Relaxed structures from a DFT study of an O vacancy near the interface of Al2O3 on As-terminated GaAs(001)

They can include metastable forms and reference structures, such as a clean host or a free molecule. Learned potentials proposed many of the starting structures, and made any amorphous part.

A periodic cell (Al56As56Ga48H4O77), relaxed in r2SCAN:
241
Lattice="11.3358 0 0 0 11.3358 0 -0.0883 -0.3394 31.3893" pbc="T T T"
As 9.564 3.415 0.228
As 3.66 3.544 0.24
As 1.186 6.557 0.3
As 7.534 7.295 0.334
As 0.892 0.42 0.396
H 0.117 5.503 0.527
As 10.345 10.04 0.577
As 4.858 10.152 0.743
As 6.571 0.588 0.924
Ga 8.553 5.311 1.482
Ga 11.193 2.501 1.722
Ga 5.389 2.691 1.744
Ga 2.75 5.273 1.702
Ga 0.057 8.087 1.828
Ga 5.9 8.183 1.891
Ga 2.767 11.03 1.902
Ga 8.584 10.946 2.094
As 7.059 3.976 3.042
As 9.857 6.705 3.145
As 4.247 6.75 3.073
As 1.348 3.871 3.176
As 9.934 1.149 3.345
As 4.135 1.185 3.286
As 1.45 9.502 3.271
As 7.145 9.549 3.461
Ga 5.646 5.341 4.527
Ga 8.409 2.584 4.605
Ga 11.283 5.311 4.576
Ga 2.872 8.085 4.634
Ga 2.726 2.552 4.702
Ga 8.551 8.064 4.734
Ga 0.008 10.971 4.668
Ga 5.608 11.055 4.669
As 7.043 1.136 6.043
As 9.855 3.948 6.04
As 4.221 3.97 6.019
As 1.393 6.705 6.016
As 4.213 9.585 6.044
As 1.374 1.075 6.092
As 7.027 6.703 6.057
As 9.931 9.562 6.079
Ga 5.615 2.545 7.446
Ga 8.471 11.013 7.441
Ga 11.263 2.502 7.457
Ga 2.802 5.34 7.471
Ga 8.449 5.327 7.487
Ga 0.011 8.142 7.457
Ga 5.64 8.18 7.451
Ga 2.803 10.997 7.488
As 4.221 1.113 8.863
As 9.863 1.09 8.881
As 1.363 3.915 8.863
As 7.025 3.925 8.89
As 4.208 6.785 8.871
As 9.883 6.764 8.858
As 1.383 9.568 8.881
As 7.052 9.601 8.86
Ga 2.789 2.512 10.287
Ga 8.441 2.508 10.296
Ga 11.275 5.336 10.274
Ga 5.627 5.38 10.283
Ga 2.794 8.18 10.311
Ga 8.468 8.178 10.278
Ga 5.647 11.044 10.276
Ga 11.278 10.975 10.277
As 1.365 1.061 11.657
As 7.062 1.094 11.729
As 4.201 3.98 11.678
As 9.814 3.973 11.692
As 1.36 6.738 11.693
As 7.058 6.772 11.713
As 4.211 9.641 11.674
As 9.845 9.586 11.718
Ga 11.223 2.476 12.985
Ga 5.664 2.604 13.065
Ga 2.768 5.348 13.142
Ga 11.24 8.114 13.093
Ga 5.652 8.252 13.058
Ga 2.803 11.038 13.124
Ga 8.421 5.362 13.217
Ga 8.46 11.004 13.19
As 4.229 1.241 14.439
As 1.316 3.808 14.403
As 1.339 9.536 14.445
As 9.911 1.129 14.508
As 4.25 6.856 14.476
As 7.004 3.923 14.646
As 9.883 6.755 14.64
As 6.994 9.58 14.593
Ga 5.635 -0.129 15.868
Ga 2.762 2.543 15.942
Ga 11.19 5.06 15.893
Ga 2.792 8.226 15.904
Ga 0.063 11.028 15.881
Ga 8.487 2.458 16.049
Ga 5.445 5.334 15.977
Ga 8.51 8.255 16.074
As 1.888 6.094 16.975
As 9.497 10.206 17.091
As 3.645 10.304 17.091
As 1.799 0.696 17.35
As 3.669 4.373 17.41
As 7.045 6.68 17.423
As 6.992 1.091 17.528
As 10.085 3.594 17.485
H 5.901 2.191 17.677
H 1.387 6.298 18.383
Al 8.638 5.184 18.587
Al 9.923 9.919 19.365
Al 4.187 10.447 19.422
Al 6.331 7.528 19.545
O 9.714 6.085 19.655
O 5.039 8.89 19.796
O 10.767 8.391 19.875
O 5.268 0.432 20.112
O 2.107 7.546 20.113
O 8.311 10.188 20.113
O 2.509 10.332 20.1
O 8.131 4.342 20.186
O 2.686 2.056 20.319
O 5.031 6.464 20.325
Al 1.068 9.13 20.282
O -0.016 10.712 20.326
Al 7.167 0.152 20.374
Al 3.823 7.788 20.449
Al 1.429 0.605 20.454
O 8.134 1.622 20.694
Al 4.382 1.905 20.728
O 0.211 2.004 20.672
O 5.398 3.425 20.674
O 0.363 4.686 20.681
O 7.672 7.761 20.663
Al 1.558 5.975 20.834
Al 9.527 7.426 20.831
O 2.869 4.766 20.919
Al 9.868 4.758 20.913
Al 7.183 3.132 20.959
Al 1.512 3.308 21.003
Al 4.597 4.98 21.216
Al 9.934 1.653 21.33
Al 7.778 9.161 21.837
O 9.63 3.275 22.086
O 9.699 6.079 22.128
O 9.509 8.859 22.106
O 0.949 9.072 22.064
O 3.689 7.969 22.192
O 7.115 10.819 22.185
O 1.757 0.577 22.272
Al 10.826 10.065 22.375
O 10.056 0.336 22.489
O 4.389 1.609 22.454
O 1.425 6.459 22.548
O 6.922 2.952 22.756
O 1.545 3.465 22.916
O 4.96 5.639 22.899
Al 3.404 -0.014 23.03
Al 2.071 8.102 22.95
Al 5.11 7.464 23.06
O 6.73 8.181 23.13
Al 1.497 1.775 23.546
Al 8.558 3.048 23.48
Al 5.487 2.249 23.64
Al 1.417 5.11 23.709
Al 7.544 0.123 23.788
Al 9.62 5.934 23.851
O 8.632 1.5 24.231
O 11.116 10.18 24.187
O 8.638 4.496 24.424
Al 10.068 0.361 24.508
O 6.053 0.781 24.487
O 2.833 1.072 24.484
O 0.045 1.66 24.497
O 8.889 7.38 24.505
O 11.185 5.43 24.58
O 8.656 10.358 24.596
Al 4.728 5.264 24.745
O 2.79 5.546 24.716
O 2.073 8.495 24.659
O 4.949 3.437 24.792
O 4.883 7.701 24.798
Al 7.004 7.548 24.857
O 6.519 5.869 25.186
Al 9.247 8.891 25.381
Al 0.821 9.541 25.422
Al 3.643 8.736 25.612
Al 7.694 4.796 25.942
O 4.268 10.333 25.987
Al 5.594 0.128 26.084
Al 2.832 0.526 26.166
Al 0.025 1.955 26.246
Al 10.883 5.046 26.342
O 7.659 8.486 26.286
O 10.799 8.741 26.348
O 1.753 10.518 26.443
O 10.318 0.516 26.483
Al 2.749 5.919 26.514
O 4.271 5.037 26.55
Al 4.798 3.333 26.651
O 10.613 3.413 26.651
O 9.139 5.613 26.714
O 4.473 1.407 26.768
O 1.712 1.913 26.809
O 6.636 3.698 26.923
O 3.171 7.63 26.933
O 7.007 -0.087 26.976
O 1.098 5.553 27.035
Al 7.77 8.371 28.024
Al 11.159 8.704 28.144
Al 10.327 0.36 28.261
O 3.899 3.122 28.346
Al 8.918 5.604 28.492
O 7.491 6.702 28.527
Al 1.617 2.314 28.56
Al 6.957 0.088 28.685
Al 4.453 1.372 28.716
Al 6.836 3.512 28.728
O 1.058 7.6 28.702
Al 2.969 7.7 28.728
O 9.453 8.592 28.656
O 0.184 10.373 28.71
O 11.14 1.837 28.786
O 8.495 3.968 28.929
O 5.133 -0.274 28.988
O 6.263 1.867 28.983
O 10.567 5.412 29.005
Al 1.043 5.707 28.956
O 2.93 5.855 28.966
O 8.82 0.015 29.123
O 2.651 0.905 29.055
O 1.121 3.856 29.256
O 4.852 7.763 29.286
O 7.149 9.505 29.261
O 5.708 4.836 29.366
O 2.94 9.413 29.374
Al 10.58 3.546 29.463
Al 3.948 4.455 29.556
Al 1.764 10.747 29.555
Al 6.136 6.542 29.738
Al 4.749 9.519 29.743
Al 8.848 9.736 29.97
H 6.864 0.408 30.857

A periodic cell (Al56As56Ga48H4O77, charge +2), relaxed in r2SCAN:
241
Lattice="11.3358 0 0 0 11.3358 0 -0.0883 -0.3394 31.3893" pbc="T T T"
As 3.65 3.492 0.197
As 9.522 3.39 0.305
As 1.197 6.522 0.335
As 7.566 7.322 0.308
As 0.891 0.407 0.408
H 0.134 5.466 0.586
As 10.351 10.011 0.585
As 4.868 10.133 0.748
As 6.587 0.57 0.944
Ga 8.561 5.328 1.494
Ga 11.208 2.473 1.727
Ga 5.4 2.677 1.713
Ga 2.789 5.241 1.682
Ga 0.073 8.083 1.831
Ga 5.925 8.18 1.879
Ga 2.786 11.02 1.894
Ga 8.608 10.929 2.099
As 7.058 3.976 3.033
As 4.277 6.731 3.056
As 1.378 3.851 3.163
As 9.876 6.702 3.153
As 4.149 1.181 3.277
As 1.475 9.493 3.27
As 9.953 1.13 3.358
As 7.167 9.534 3.465
Ga 5.66 5.328 4.527
Ga 8.42 2.579 4.586
Ga 11.309 5.293 4.564
Ga 2.903 8.068 4.614
Ga 2.743 2.537 4.701
Ga 8.576 8.053 4.742
Ga 0.033 10.951 4.671
Ga 5.624 11.049 4.657
As 7.061 1.129 6.03
As 9.875 3.936 6.024
As 4.234 3.959 6.014
As 1.418 6.694 5.996
As 4.235 9.571 6.029
As 1.397 1.062 6.092
As 7.048 6.691 6.053
As 9.957 9.546 6.084
Ga 5.639 2.535 7.441
Ga 5.662 8.17 7.447
Ga 8.493 11.009 7.43
Ga 11.284 2.496 7.451
Ga 2.822 5.332 7.468
Ga 8.478 5.315 7.482
Ga 0.043 8.118 7.458
Ga 2.831 10.979 7.483
As 7.076 9.594 8.846
As 4.245 1.105 8.852
As 9.886 1.084 8.868
As 1.385 3.911 8.854
As 7.048 3.917 8.878
As 9.911 6.745 8.856
As 4.226 6.778 8.859
As 1.412 9.555 8.874
Ga 2.819 2.51 10.28
Ga 8.467 2.498 10.292
Ga 11.303 5.319 10.291
Ga 5.648 5.371 10.275
Ga 2.821 8.169 10.319
Ga 8.493 8.167 10.267
Ga -0.029 10.971 10.265
Ga 5.679 11.037 10.273
As 1.397 1.056 11.636
As 7.081 1.097 11.726
As 9.839 3.945 11.7
As 4.225 3.976 11.665
As 1.39 6.727 11.698
As 7.085 6.759 11.69
As 4.25 9.633 11.665
As 9.873 9.581 11.695
Ga 11.268 2.453 13.003
Ga 5.692 2.613 13.075
Ga 11.255 8.118 13.092
Ga 5.688 8.229 13.054
Ga 2.848 11.049 13.103
Ga 2.805 5.338 13.153
Ga 8.436 5.344 13.206
Ga 8.497 10.99 13.177
As 4.237 1.261 14.428
As 1.346 3.801 14.403
As 1.397 9.534 14.401
As 9.915 1.115 14.519
As 4.292 6.847 14.464
As 9.892 6.744 14.609
As 7.009 9.605 14.573
As 7.02 3.938 14.654
Ga 5.647 -0.111 15.846
Ga 11.209 5.069 15.881
Ga 2.832 8.222 15.878
Ga 0.166 11.063 15.853
Ga 2.792 2.557 15.968
Ga 5.477 5.36 16.014
Ga 8.524 2.488 16.053
Ga 8.441 8.183 16.055
As 1.899 6.125 16.937
As 9.826 9.867 17.054
As 3.706 10.284 17.069
As 1.878 0.669 17.392
As 3.667 4.41 17.412
As 7.06 1.046 17.486
As 10.12 3.618 17.474
As 7.02 6.704 17.503
H 6.027 2.159 17.711
H 1.425 6.416 18.328
Al 8.666 5.218 18.57
Al 9.964 9.887 19.408
Al 4.3 10.343 19.389
O 9.695 6.107 19.672
Al 6.314 7.474 19.725
O 10.766 8.342 19.848
O 5.212 8.893 19.873
O 5.251 0.394 20.126
O 8.115 4.36 20.117
O 2.788 9.719 20.11
O 8.355 10.246 20.069
O 2.067 7.35 20.154
O 0.133 10.609 20.195
O 4.897 6.484 20.343
Al 1.098 8.945 20.298
Al 7.172 0.168 20.37
O 2.611 1.856 20.506
O 5.336 3.346 20.538
Al 3.731 7.999 20.496
Al 1.246 0.624 20.556
O 0.089 1.995 20.625
O 8.085 1.671 20.657
O 0.288 4.616 20.714
Al 4.355 1.822 20.774
O 2.763 4.566 20.761
Al 1.536 5.841 20.848
O 7.688 7.788 20.801
Al 7.13 3.176 20.866
Al 9.824 4.775 20.922
Al 9.542 7.457 20.878
Al 1.436 3.242 21.028
Al 4.465 4.923 21.045
Al 9.831 1.694 21.367
Al 7.849 9.267 21.885
O 9.59 3.312 22.103
O 9.731 6.104 22.128
O 0.93 8.913 22.08
O 9.591 8.976 22.063
O 7.109 10.92 22.14
O 3.667 8.094 22.249
O 1.303 0.261 22.304
Al 11.023 10.177 22.406
O 9.994 0.343 22.474
O 4.535 1.757 22.539
O 1.519 6.262 22.579
O 6.917 3.206 22.652
O 4.714 4.894 22.817
O 1.535 3.278 22.919
Al 2.047 7.925 22.972
Al 5.247 3.236 23.287
O 6.671 8.564 23.284
Al 4.872 8.873 23.343
Al 4.316 0.204 23.549
Al 1.471 1.529 23.503
Al 8.479 3.142 23.473
Al 7.408 0.175 23.814
Al 1.424 4.931 23.753
Al 9.681 5.959 23.842
O 8.505 1.565 24.187
O 11.002 10.114 24.268
Al 9.95 0.376 24.444
O 8.635 4.58 24.426
O 9.001 7.471 24.402
O 5.837 0.501 24.523
O 2.88 0.959 24.457
O 0.033 1.554 24.519
O 11.196 5.367 24.578
O 4.526 7.532 24.594
O 2.011 8.492 24.633
O 8.589 10.433 24.56
Al 4.637 5.636 24.686
Al 7.18 7.648 24.742
O 2.693 5.41 24.846
O 4.999 3.579 24.945
O 6.55 6.039 25.076
Al 9.385 9.009 25.292
Al 0.838 9.547 25.453
Al 3.519 8.58 25.707
Al 7.7 4.972 25.912
O 4.717 9.771 25.915
Al 5.579 -0.111 26.198
Al 2.679 0.686 26.214
Al 11.207 1.945 26.239
O 7.796 8.518 26.223
Al 10.848 5.03 26.334
O 10.852 8.756 26.403
O 1.965 10.45 26.376
O 10.231 0.484 26.514
O 10.475 3.41 26.608
O 4.372 5.387 26.579
Al 2.675 5.873 26.619
Al 4.953 3.748 26.679
O 9.165 5.701 26.723
O 4.311 1.007 26.838
O 1.55 1.937 26.844
O 7.042 -0.073 27.04
O 6.73 3.911 26.983
O 2.959 7.602 27.018
O 1.016 5.509 27.113
Al 7.777 8.396 27.954
O 4.06 3.175 28.177
Al 11.147 8.688 28.197
Al 10.241 0.315 28.294
Al 8.905 5.652 28.498
O 7.457 6.723 28.48
Al 4.437 1.366 28.625
Al 1.4 2.265 28.623
Al 6.948 0.108 28.739
O 9.434 8.58 28.684
O 0.197 10.386 28.691
O 10.974 1.833 28.827
Al 6.87 3.53 28.763
O 1.013 7.58 28.827
Al 2.908 7.678 28.808
O 6.278 1.888 28.948
O 8.532 3.989 28.978
Al 0.979 5.676 29.017
O 2.885 5.788 28.959
O 5.137 -0.246 29.082
O 2.585 0.973 29.066
O 10.511 5.448 29.112
O 8.777 -0.051 29.219
O 1.013 3.824 29.306
O 4.784 7.726 29.327
O 7.082 9.439 29.253
O 5.725 4.843 29.412
O 2.937 9.427 29.39
Al 10.427 3.574 29.518
Al 3.968 4.423 29.516
Al 1.769 10.761 29.556
Al 6.13 6.566 29.716
Al 4.766 9.503 29.733
Al 8.763 9.641 30.022
H 6.869 0.416 30.879

A periodic cell (Al56As56Ga48H4O77, charge +1, net moment 1 μB), relaxed in r2SCAN:
241
Lattice="11.3358 0 0 0 11.3358 0 -0.0883 -0.3394 31.3893" pbc="T T T"
As 3.653 3.509 0.202
As 9.504 3.384 0.293
As 1.189 6.52 0.318
As 7.546 7.323 0.297
As 0.887 0.425 0.382
H 0.124 5.467 0.563
As 10.345 10.032 0.556
As 4.855 10.149 0.712
As 6.578 0.574 0.899
Ga 8.548 5.329 1.503
Ga 11.191 2.494 1.741
Ga 5.397 2.676 1.722
Ga 2.774 5.246 1.694
Ga 0.062 8.088 1.82
Ga 5.902 8.191 1.873
Ga 2.773 11.029 1.887
Ga 8.595 10.937 2.085
As 7.05 3.975 3.039
As 4.264 6.738 3.058
As 9.869 6.707 3.147
As 1.364 3.859 3.174
As 4.145 1.179 3.275
As 1.46 9.498 3.259
As 9.94 1.133 3.352
As 7.152 9.543 3.451
Ga 5.649 5.333 4.534
Ga 8.416 2.581 4.6
Ga 11.298 5.304 4.574
Ga 2.885 8.077 4.62
Ga 2.738 2.537 4.704
Ga 8.556 8.061 4.734
Ga 0.019 10.958 4.673
Ga 5.619 11.049 4.663
As 7.055 1.127 6.041
As 9.869 3.938 6.037
As 4.229 3.958 6.023
As 1.41 6.698 6.011
As 4.227 9.572 6.038
As 1.388 1.061 6.096
As 7.039 6.693 6.059
As 9.942 9.549 6.083
Ga 5.631 2.534 7.449
Ga 8.486 11.005 7.444
Ga 11.279 2.493 7.459
Ga 2.815 5.331 7.475
Ga 8.466 5.317 7.487
Ga 0.026 8.129 7.458
Ga 5.654 8.171 7.453
Ga 2.821 10.982 7.489
As 4.242 1.098 8.868
As 9.882 1.077 8.886
As 1.38 3.905 8.871
As 7.046 3.911 8.894
As 9.904 6.749 8.864
As 4.225 6.774 8.877
As 1.401 9.553 8.886
As 7.07 9.588 8.867
Ga 2.81 2.498 10.289
Ga 8.462 2.495 10.303
Ga 11.294 5.324 10.285
Ga 5.648 5.367 10.285
Ga 2.81 8.166 10.319
Ga 8.49 8.164 10.283
Ga 5.67 11.032 10.284
Ga 11.301 10.963 10.282
As 1.39 1.047 11.67
As 7.087 1.079 11.744
As 4.225 3.963 11.684
As 9.841 3.952 11.707
As 1.379 6.724 11.711
As 7.085 6.75 11.721
As 4.231 9.628 11.682
As 9.869 9.573 11.727
Ga 11.253 2.461 13.004
Ga 5.691 2.595 13.074
Ga 2.791 5.325 13.149
Ga 11.259 8.105 13.11
Ga 5.674 8.233 13.052
Ga 2.832 11.029 13.135
Ga 8.448 5.337 13.227
Ga 8.493 10.992 13.202
As 1.348 3.785 14.434
As 9.952 1.108 14.538
As 4.259 1.236 14.462
As 4.284 6.827 14.473
As 1.37 9.53 14.467
As 7.02 9.556 14.589
As 7.031 3.897 14.672
As 9.907 6.73 14.654
Ga 5.671 -0.154 15.861
Ga 11.221 5.046 15.914
Ga 2.813 8.176 15.889
Ga 0.081 10.989 15.925
Ga 2.813 2.544 15.98
Ga 5.473 5.32 15.988
Ga 8.536 2.445 16.072
Ga 8.507 8.208 16.073
As 1.914 6.084 16.999
As 9.498 10.155 17.086
As 3.691 10.261 17.073
As 1.874 0.657 17.405
As 3.703 4.376 17.44
As 10.111 3.594 17.518
As 7.028 6.674 17.452
As 7.04 1.035 17.558
H 5.954 2.135 17.754
H 1.453 6.349 18.406
Al 8.647 5.202 18.571
Al 10.02 9.93 19.335
Al 4.352 10.469 19.344
O 9.712 6.116 19.638
Al 6.309 7.549 19.577
O 5.269 9.013 19.834
O 10.777 8.431 19.993
O 0.246 10.715 20.038
O 5.266 0.519 20.101
O 8.154 4.354 20.177
O 2.087 7.516 20.204
O 2.872 9.856 20.187
O 8.448 10.249 20.161
Al 7.215 0.172 20.285
Al 1.363 0.771 20.285
O 2.668 2.124 20.275
Al 1.126 9.113 20.319
O 4.923 6.647 20.382
Al 3.759 8.178 20.483
Al 4.385 2.008 20.645
O 5.405 3.504 20.615
O 8.13 1.647 20.728
O 0.162 2.057 20.664
O 0.363 4.726 20.681
O 7.673 7.773 20.684
Al 9.509 7.429 20.837
Al 7.172 3.172 20.943
O 2.856 4.741 20.928
Al 9.876 4.769 20.886
Al 1.585 5.981 20.877
Al 1.505 3.368 20.997
Al 4.572 5.071 21.146
Al 9.902 1.655 21.358
Al 7.761 9.182 21.821
O 9.641 3.286 22.1
O 9.713 6.075 22.112
O 0.957 9.135 22.128
O 7.057 10.816 22.136
O 1.799 0.612 22.159
O 9.46 8.816 22.176
O 3.712 8.178 22.273
O 10.175 0.274 22.447
O 4.391 1.729 22.407
Al 10.763 9.94 22.524
O 1.479 6.437 22.612
O 6.905 3.029 22.738
O 4.935 5.604 22.842
O 1.462 3.453 22.894
Al 3.401 0.286 22.968
Al 5.097 7.397 23.023
Al 2.068 8.082 22.975
O 6.688 8.188 23.2
Al 1.346 1.771 23.464
Al 8.537 3.091 23.465
Al 5.488 2.363 23.638
Al 7.448 0.13 23.746
Al 1.406 5.068 23.757
Al 9.67 5.925 23.829
O 8.589 1.492 24.12
O 10.969 10.039 24.336
O 5.962 0.821 24.427
O 2.737 1.161 24.422
O 8.639 4.531 24.415
Al 9.967 0.345 24.532
O -0.02 1.588 24.513
O 9.056 7.425 24.472
O 8.585 10.378 24.541
O 11.186 5.411 24.593
O 2.078 8.585 24.649
O 4.576 7.333 24.7
O 4.953 3.525 24.813
O 2.703 5.39 24.849
Al 4.67 5.426 24.774
Al 7.259 7.551 24.806
O 6.598 5.968 25.191
Al 9.41 8.977 25.333
Al 0.87 9.561 25.527
Al 3.653 8.542 25.605
O 4.579 9.966 25.697
Al 7.721 4.847 25.948
Al 5.524 0.022 26.011
Al 2.656 0.808 26.157
O 7.806 8.515 26.241
Al 11.198 1.975 26.265
Al 10.838 5.044 26.347
O 10.878 8.736 26.445
O 1.847 10.646 26.39
O 10.227 0.482 26.48
O 10.402 3.424 26.537
Al 4.869 3.465 26.639
O 4.341 5.149 26.594
O 4.343 1.252 26.706
O 9.141 5.677 26.737
Al 2.707 5.829 26.65
O 1.557 2.069 26.814
O 6.957 -0.039 26.91
O 6.68 3.733 26.919
O 3.053 7.592 26.963
O 1.019 5.497 27.109
Al 7.775 8.359 27.971
O 3.993 3.124 28.248
Al 11.131 8.667 28.239
Al 10.247 0.305 28.273
Al 8.885 5.634 28.511
O 7.438 6.7 28.481
Al 6.909 0.07 28.623
Al 4.414 1.352 28.629
Al 1.434 2.291 28.609
O 10.988 1.841 28.735
Al 6.838 3.49 28.731
O 9.417 8.557 28.704
O 0.174 10.372 28.692
O 1.032 7.569 28.795
Al 2.923 7.675 28.761
O 5.085 -0.287 28.94
O 6.246 1.844 28.925
O 8.498 3.967 28.939
O 2.891 5.779 28.897
O 2.576 0.942 28.993
Al 0.98 5.673 29.028
O 8.747 -0.056 29.123
O 10.502 5.434 29.094
O 7.062 9.462 29.193
O 1.004 3.823 29.319
O 4.782 7.718 29.302
O 5.721 4.819 29.375
O 2.921 9.414 29.352
Al 10.429 3.568 29.531
Al 3.965 4.416 29.52
Al 1.756 10.751 29.544
Al 6.114 6.541 29.723
Al 4.745 9.499 29.708
Al 8.734 9.667 30.015
H 6.845 0.406 30.826

A periodic cell (Al56As56Ga48H4O77, charge +2), relaxed in r2SCAN:
241
Lattice="11.3358 0 0 0 11.3358 0 -0.0883 -0.3394 31.3893" pbc="T T T"
As 3.657 3.511 0.129
As 9.483 3.43 0.324
As 1.217 6.557 0.291
As 7.551 7.345 0.283
As 0.871 0.447 0.41
H 0.147 5.501 0.51
As 10.338 10.045 0.56
As 4.848 10.141 0.796
As 6.577 0.578 0.929
Ga 8.543 5.364 1.526
Ga 5.395 2.686 1.705
Ga 2.779 5.254 1.66
Ga 11.167 2.525 1.763
Ga 0.067 8.104 1.811
Ga 5.917 8.187 1.897
Ga 2.761 11.046 1.92
Ga 8.588 10.945 2.099
As 7.033 3.997 3.034
As 4.263 6.736 3.049
As 9.875 6.732 3.148
As 1.372 3.878 3.156
As 4.137 1.211 3.276
As 1.447 9.509 3.267
As 9.93 1.144 3.359
As 7.159 9.548 3.469
Ga 5.637 5.341 4.538
Ga 8.401 2.598 4.594
Ga 11.301 5.321 4.564
Ga 2.882 8.083 4.611
Ga 2.73 2.56 4.704
Ga 8.562 8.073 4.748
Ga 0.009 10.971 4.678
Ga 5.613 11.065 4.657
As 7.044 1.144 6.037
As 4.217 3.976 6.028
As 9.863 3.954 6.021
As 1.404 6.713 6.007
As 4.218 9.587 6.026
As 1.378 1.08 6.088
As 7.032 6.705 6.053
As 9.936 9.567 6.091
Ga 5.617 2.548 7.443
Ga 11.265 2.507 7.448
Ga 5.644 8.185 7.44
Ga 8.471 11.021 7.44
Ga 2.802 5.348 7.473
Ga 8.457 5.329 7.476
Ga 0.018 8.142 7.455
Ga 2.808 10.997 7.475
As 4.224 1.113 8.857
As 9.869 1.095 8.877
As 1.363 3.92 8.861
As 7.033 3.927 8.884
As 4.213 6.794 8.867
As 9.889 6.763 8.854
As 1.389 9.573 8.875
As 7.053 9.602 8.858
Ga 2.793 2.516 10.275
Ga 8.447 2.509 10.287
Ga 11.276 5.337 10.271
Ga 5.635 5.385 10.269
Ga 2.795 8.187 10.302
Ga 8.471 8.174 10.268
Ga 5.647 11.044 10.266
Ga 11.282 10.975 10.268
As 1.369 1.064 11.654
As 7.065 1.092 11.72
As 4.209 3.984 11.669
As 9.818 3.97 11.694
As 1.361 6.744 11.688
As 7.065 6.766 11.714
As 4.21 9.645 11.673
As 9.847 9.583 11.714
Ga 11.229 2.474 12.977
Ga 5.681 2.613 13.044
Ga 5.647 8.247 13.038
Ga 2.776 5.357 13.122
Ga 11.234 8.107 13.086
Ga 2.808 11.049 13.114
Ga 8.425 5.349 13.215
Ga 8.454 10.996 13.174
As 4.25 1.257 14.435
As 1.315 3.825 14.395
As 1.345 9.538 14.44
As 9.9 1.13 14.499
As 4.262 6.848 14.473
As 9.884 6.738 14.645
As 6.986 9.568 14.582
As 7.005 3.907 14.663
Ga -0.016 10.969 15.846
Ga 5.652 -0.126 15.854
Ga 2.839 2.645 15.897
Ga 11.195 5.054 15.905
Ga 2.781 8.199 15.878
Ga 5.455 5.333 15.98
Ga 8.5 2.449 16.063
Ga 8.473 8.206 16.053
As 1.881 6.105 16.987
As 9.421 10.181 17.059
As 3.664 10.3 17.061
As 1.829 0.719 17.214
As 3.674 4.404 17.443
As 7.038 6.635 17.446
As 10.11 3.559 17.504
As 7 1.056 17.578
H 5.911 2.147 17.786
H 1.404 6.362 18.39
Al 8.64 5.155 18.578
Al 9.999 9.907 19.284
Al 4.352 10.401 19.339
O 9.732 6.06 19.63
Al 6.318 7.482 19.576
Al 1.24 0.861 19.659
O 5.264 8.931 19.794
O 10.761 8.415 19.922
O 0.28 10.697 19.873
O 2.869 9.73 20.098
O 5.259 0.414 20.172
O 8.118 4.333 20.2
O 2.07 7.417 20.214
Al 1.124 9.083 20.248
O 8.436 10.24 20.159
Al 7.203 0.167 20.28
O 2.632 1.898 20.421
O 4.923 6.57 20.39
Al 3.742 8.097 20.432
O 0.168 1.961 20.599
O 0.374 4.609 20.701
O 7.696 7.753 20.659
O 8.129 1.625 20.757
O 5.341 3.36 20.766
Al 9.53 7.405 20.806
Al 4.345 1.804 20.867
Al 9.89 4.729 20.883
Al 1.595 5.862 20.86
Al 7.152 3.135 20.973
O 2.859 4.611 20.953
Al 1.498 3.232 21.083
Al 4.56 4.999 21.184
Al 9.922 1.614 21.36
Al 7.793 9.192 21.776
O 0.916 9.069 22.044
O 9.689 3.256 22.085
O 9.763 6.063 22.087
O 9.483 8.815 22.141
O 3.708 8.216 22.238
O 7.074 10.818 22.17
O 10.215 0.253 22.454
Al 10.793 9.923 22.526
O 4.488 1.5 22.631
O 1.52 6.345 22.589
O 2.027 0.246 22.799
O 6.951 3.048 22.785
O 4.912 5.646 22.859
Al 2.033 8.023 22.869
O 1.509 3.346 22.953
Al 5.109 7.447 22.98
O 6.716 8.203 23.145
Al 8.603 3.109 23.467
Al 3.556 0.246 23.638
Al 1.492 1.687 23.664
Al 5.558 2.42 23.727
Al 7.508 0.162 23.751
Al 1.468 5.014 23.778
Al 9.744 5.94 23.802
O 8.665 1.51 24.116
O 10.953 10.008 24.34
O 8.7 4.564 24.394
O 9.113 7.441 24.423
Al 10.011 0.338 24.54
O 1.999 8.532 24.544
O 6.101 0.924 24.562
O 0.031 1.552 24.597
O 11.241 5.396 24.582
O 8.6 10.404 24.579
O 4.618 7.482 24.68
Al 7.316 7.564 24.732
O 2.886 1.466 24.783
Al 4.702 5.536 24.763
O 4.302 10.313 24.848
O 5.01 3.613 24.866
O 2.756 5.431 24.866
O 6.631 6 25.12
Al 9.433 8.98 25.328
Al 3.552 8.685 25.432
Al 0.859 9.518 25.5
Al 5.438 -0.01 25.938
Al 7.787 4.925 25.912
O 7.84 8.477 26.197
Al 11.135 1.995 26.317
Al 10.866 5.076 26.341
O 1.962 10.54 26.306
Al 2.588 0.822 26.405
O 10.187 0.495 26.537
O 10.379 3.468 26.547
O 10.886 8.739 26.454
O 4.43 5.365 26.595
Al 4.991 3.727 26.667
O 9.184 5.747 26.718
Al 2.743 5.94 26.665
O 4.286 0.918 26.894
O 6.776 3.834 26.918
O 3.088 7.763 26.898
O 1.436 2.027 26.979
O 6.693 10.847 26.957
O 1.041 5.558 27.085
Al 7.748 8.4 27.935
O 4.099 3.144 28.136
Al 11.127 8.697 28.247
Al 10.212 0.315 28.334
O 7.424 6.73 28.441
Al 8.899 5.707 28.492
Al 6.857 -0.02 28.637
Al 4.451 1.355 28.667
Al 6.901 3.491 28.724
Al 2.94 7.749 28.724
O 9.404 8.565 28.686
O 0.186 10.405 28.698
O 6.332 1.82 28.792
Al 1.324 2.273 28.755
O 2.914 5.813 28.786
O 1.062 7.614 28.769
O 10.886 1.866 28.854
O 8.538 4.028 28.949
O 2.555 0.966 29.029
Al 0.988 5.716 29.007
O 8.688 -0.111 29.098
O 10.509 5.513 29.093
O 5.103 -0.238 29.183
O 7.028 9.406 29.245
O 0.968 3.868 29.333
O 5.748 4.823 29.342
O 4.766 7.732 29.315
O 2.935 9.455 29.376
Al 3.986 4.431 29.452
Al 10.379 3.647 29.573
Al 1.754 10.766 29.611
Al 6.122 6.56 29.702
Al 4.748 9.497 29.815
Al 8.698 9.609 30.045
H 6.862 0.405 30.863
